Calculated properties

Within PBE, Bi4Sb2Te5Se (P3m1) (remark: doubtful: it includes the strain energy of another functional's geometry) is found to have a formation energy per atom of -0.2 eV atom⁻¹.

Within r2SCAN, Pb3ZnS3Se (Pm, #6) is found to have a formation energy per atom of -0.6 eV atom⁻¹.

Pt5CoSi2Ge (Pm) was studied in r2SCAN (remark: doubtful: it includes the strain energy of another functional's geometry), where its formation energy per atom equals -0.5 eV atom⁻¹.

Within LDA, ordered As2S1.5Te1.5 (C2/m, #12) is found to have a formation energy per atom of -0.1 eV atom⁻¹.

Within PET-OMat-S (machine-learned potential), CoCu2Ti (P4mm) is found to have a formation energy per atom of -0.1 eV atom⁻¹.

Within PBE+D3(BJ), InSbPAs (Pmm2, #25) (remark: doubtful: it includes the strain energy of another functional's geometry) is found to have a formation energy per atom of 0.0 eV atom⁻¹.

Ag2CoPb (Fm-3m, #225) was studied in r²SCAN+rVV10 (remark: not the ground state; doubtful: it includes the strain energy of another functional's geometry), where its formation energy per atom equals 0.4 eV atom⁻¹.

Within PBEsol, PbMo3C2Ge2 (Cmm2) (remark: doubtful: it includes the strain energy of another functional's geometry) is found to have a formation energy per atom of 0.7 eV atom⁻¹.

4H-zinc sulfide (P6_3mc, #186) (started as P63mc (form 1)) was studied in SevenNet-l3i5+D3(BJ) (machine-learned potential), where its formation energy per atom equals -0.9 eV atom⁻¹. Experiment gives ZnS (phase not stated) a formation enthalpy of -48.5 kcal/mol (298 K).

Within MACE-MPA-0 (machine-learned potential), SrSnN2 (P4/nmm, #129) is found to have a formation energy per atom of -0.3 eV atom⁻¹.

Within SevenNet-0 (machine-learned potential), MgCdZnO3 (P3m1) is found to have a formation energy per atom of -1.7 eV atom⁻¹.

K3Cl2Br (P-6m2) was studied in PBE+D3(BJ), where its formation energy per atom equals -2.2 eV atom⁻¹.

Ge2Ga2Se5 (P-3m1) was studied in MS2 (remark: doubtful: it includes the strain energy of another functional's geometry), where its formation energy per atom equals -0.3 eV atom⁻¹.

CrRe2MoO12 (P4mm, #99) was studied in r2SCAN (remark: doubtful: it includes the strain energy of another functional's geometry), where its formation energy per atom equals -1.7 eV atom⁻¹.

Within PET-MAD-S 1.6 (machine-learned potential), LiAlTaP3 (Ama2, #40) is found to have a formation energy per atom of -0.4 eV atom⁻¹.

Within rVV10, B3N2P (P63/mmc) is found to have a formation energy per atom of -0.1 eV atom⁻¹.

ordered HfS1.75Se0.25 (R3m, #160) was studied in BLYP, where its formation energy per atom equals -1.7 eV atom⁻¹.

Within SevenNet-l3i5+D3(BJ) (machine-learned potential), Cu2ScGaO4 (P-3m1, #164) is found to have a formation energy per atom of -1.8 eV atom⁻¹.

TaWCN (R3m, #160) was studied in MACE-MPA-0 (machine-learned potential), where its formation energy per atom equals -0.5 eV atom⁻¹.

Within PBE+U, Ag2NiF5 (C2/c, #15) is found to have a formation energy per atom of -1.7 eV atom⁻¹.

Within rVV10, VMoI6 (P-31m, #162) is found to have a formation energy per atom of -0.7 eV atom⁻¹.

In4NPSb2 (R3m, #160) was studied in PET-MAD-S 1.6 (machine-learned potential), where its formation energy per atom equals 0.0 eV atom⁻¹.

alpha-ZrSi (Pnma) was studied in PET-MAD-S 1.6 (machine-learned potential), where its formation energy per atom equals -1.0 eV atom⁻¹. In the lab, it shows a formation enthalpy of -37 kcal/mol (FeB type, 298 K).

Within PBEsol, ordered Sn0.5Si0.5O2 (P2_1, #4) is found to have a formation energy per atom of -2.0 eV atom⁻¹.